First-principles data

According to DFT (r2SCAN), Cd_In in AgInLaMg in F-43m (1 out of 8) has a lattice constant a of 7.361 Å, a mean distance from the doped site to its 8 nearest neighbours of 3.183 Å and a change in volume per atom of -0.225 %. According to DFT (r2SCAN), Pd3Te8 in R-3 has a lattice constant a of 9.499 Å and a lattice constant c of 10.81 Å. At the DFT (r2SCAN) level, Ni_V (site 1 of 2) in CrGaO6V2 in R3 (1 out of 8) shows a lattice constant a of 4.986 Å, a lattice constant c of 13.67 Å, a mean distance from the doped site to its 6 nearest neighbours of 2.053 Å and a change in volume per atom of -0.662 %. According to DFT (r2SCAN), Sn_P (next to 1 La, 2 Sc and 3 Y) in LaP4ScY2 in P2/m (1 out of 16) has a lattice constant a of 7.012 Å, a lattice constant b of 4.057 Å, a lattice constant c of 7.035 Å, a mean distance from the doped site to its 6 nearest neighbours of 3.004 Å and a change in volume per atom of 1.587 %.